DFT results

formula; space group; method; remark; energy of mixing from V2MoSi and Nb2MoSi in the P42/mmc structure [meV/atom]
MoVNbSi; Ama2; vdW-DF3-opt2; doubtful: it includes the strain energy of another functional's geometry; 12.38